First-principles data

Within HSE, NaAu₃MnTe₄ [P4̄3m, no. 215] (remark: doubtful: it includes the strain energy of another functional's geometry) is found to have an E_f of -0.3 eV/atom.
Within MACE-MPA-0 (machine-learned potential), Pd₂AuBi₄ [R3̄m, no. 166] is found to have an E_f of -0.2 eV/atom.
C20H8S2 [P21/c] was studied in DFT-LDA (remark: doubtful: it includes the strain energy of another functional's geometry), where its E_f equals 0.1 eV/atom.
hafnium(IV) nitride [Pnma, no. 62] was studied in GGA-PBEsol, where its G_Hill equals 106.5 GPa, its E_Hill equals 275.2 GPa, its Hill-averaged Poisson ratio equals 0.292, its longitudinal wave velocity of the polycrystalline aggregate equals 5.541 km/s and its transverse elastic wave velocity in the polycrystal equals 3.004 km/s.
Within WC, aluminum sulfide [I4₁md, no. 109] (in the Al₂Se₃ lattice) (remark: doubtful) is found to have a hole eff. mass (directional harmonic avg.) of 1.234 m_0.
InV4NiSe8 [F-43m] was studied in optB88-vdW, where its total magnetic moment per atom equals 0.4 μB per atom.
CaRhInSn [Cmc2₁, no. 36] (2 GPa) was studied in r²SCAN, where its bulk modulus equals 86 GPa.
Ba₂CuO₂F [R3̄m, no. 166] was studied in WC, where its calculated E_gap equals 2.1 eV.